With HSE06 ΔSCF on r²SCAN+rVV10 geometries, we obtain for a C atom (in C8H25N4Zr; bonded to 3 H and N; one of 8 alike) of reacted Zr(NMe2)4 (turned into C8H25N4Zr (with H from the slab, on O)) on Si(100)-2×1 surface saturated with H–Si–Si–OH dimers, all oriented the same way within a row (adsorbed at a surface density of 0.85 × 10¹⁴ per cm²) (remark: not checked against measurements; the surface is metastable, as it has a lower form; other products may be lower) a core-level C 1s binding-energy shift (relative to C bonded to 3 H and N in gaseous Zr(NMe2)4, a mean over 8 such atoms) of -0.75 eV. Calculations on the N-In pair (N(Ge)–In(Ge)) in Ge (at the measured lattice, charge 0, C3v symmetry, local vibrational mode: the highest of 2, 2-fold degenerate) with r²SCAN yield an isotope shift of the harmonic wavenumber (¹⁵N in place of ¹⁴N at the defect's N) of -13.4 cm-1. Calculations on a Sn-on-Zn substitution in zinc blende ZnS with DD-RSH-CAM (remark: a charge may not be stable) yield a zero phonon line (hole capture at charge +1) of 2.14 eV, a relaxation energy (hole capture at charge +1) of 0.71 eV, a mean phonon energy (hole capture at charge +1) of 37 meV, a lower bound on the Huang Rhys factor (hole capture at charge +1) of 19.1, a classical barrier to nonradiative capture (hole capture at charge +1) of 0.73 eV and an emission peak if radiative (hole capture at charge +1) of 1.44 eV. With r²SCAN ΔSCF on r²SCAN+rVV10 geometries, we obtain for a surface Hf atom (bonded to 4 O and 2 F, and to S of the adsorbate; 1.0 Å below the adsorbate-free surface's top heavy atom) beside intact adsorbed EtSH on F-terminated monoclinic HfO₂(001) (7.6 bridging F/nm²) (adsorbed at a surface density of 0.95 × 10¹⁴ per cm²) (remark: its lab check passed, but had no case like this; one of several forms of this termination; the surface is metastable, as it has a lower form; its calibration, in a metal, may not carry over; less sure for a transition metal in a compound) a core-level Hf 4f7/2 binding energy (from the vacuum level of the adsorbate-free surface, calibrated to one measured line) of 22.54 eV.